Computed values

| compound | case | functional | remark | result |
|---|---|---|---|---|
| the gas-phase dissociation FeCp(SiH3)(CO)2 → FeCp(SiH3)(CO) + CO | - | PBE0-D3(BJ)//ωB97X-D3(BJ) | not checked against measurements; the double hybrid and the other functionals disagree | BDE(0 K) 1.84 eV |
| α-cristobalite SiO$_2$ (101) with silanol number α$_{OH}$ = 4.9 nm⁻² (single silanols) | Hf atom (in C7H12HfN; bonded to H, N and 5 C, and to O of the surface) of the adsorbed product of the step O-Hf(C5H5)(NMe2)2* + H2 → O-HfH(C5H5)(NMe2)* + HNMe2 (earlier: HfCp(NMe2)3 binds at O-H and loses NMe2 as HNMe2), coverage 0.61 per nm² | HSE06 ΔSCF on r2SCAN+rVV10 geometries | not checked against measurements; the product may have lower forms; less sure for a transition metal in a compound | Hf 4f7/2 core-electron binding energy shift (ΔCEBE) from Hf attached to 3 N and 5 C in gaseous (C5H5)Hf[N(CH3)2]3 1.08 eV |
| Al in place of one Co atom in the top plane of the Co/Si-terminated CoSi2(110) surface | - | RPBE on rescaled rev-vdW-DF2 geometries | the same calculation in rev-vdW-DF2 missed its lab check on pure metals | Al_Co defect formation energy (μ_Al from solid Al, μ_Co from ferromagnetic bulk Co) 0.75 eV; segregation energy ΔE$_{seg}$ referenced to a like site 3.8 Å beneath the surface (negative values favour this site) -1.51 eV |
| bare (110) face of tungsten | reaction HfCl4 → HfCl3* + Cl* at a full inhibitor layer of ethanol (bound by EtOH → C2H5O* + ½ H2; 6.7 per nm²), 1.48 nm² cell, gas at 10 Pa | transition-state theory on r2SCAN+rVV10 | not checked against measurements; a product has no bond to the surface, and might desorb; from a constrained structure, not a true saddle; includes a rearrangement of the surface; the inhibitors move aside, over an unknown barrier; the top may be a constrained point on the way into the layer; with estimated vibrations | log10(k$_{rev}$/s⁻¹) at 250 °C -4.8 |